Computed values

We ran PBEsol+SOC on the Ti-Ag compound Ti3Ag (P63/mmc) (remark: doubtful: it includes the strain energy of another functional's geometry) and found that its alloy formation energy referenced to the P63/mmc phases of titanium and silver is 82.87 meV per atom.
When Ta4AlW5 (P4/mmm) (+1% biaxial strain in the (001) plane) is calculated with SevenNet-0 (machine-learned potential), the mean atomic volume is 16.9 Å³/atom.
When Ni4GaAlSn2 (Pmmm) is calculated with DFT-PBEsol, the ΔEf is -0.25 eV/atom.
When SrCaNI (R3m) is calculated with DFT (LDA), the theoretical band-gap energy is 2.07 eV.